Simulation summary

When an O atom (bonded to 2 Ga and 1 Zn; 3.74 Å from the defect) at an O vacancy holding two H (charge 0; as two H on metals; the missing O was bonded to 1 In, 1 Ga and 1 Zn; nearest metals Zn at 2.1 Å, In at 2.1 Å, Zn at 2.7 Å, Ga at 3.0 Å and Ga at 3.1 Å) in melt-quenched amorphous InGaZnO₄ (quench rate 3 K/ps) is calculated with DFT-r2SCAN (remark: such values missed their lab check; a learned potential made the glass), the ¹⁷O C_Q is 4.52 MHz and the asymmetry parameter of the nuclear quadrupole interaction is 0.42.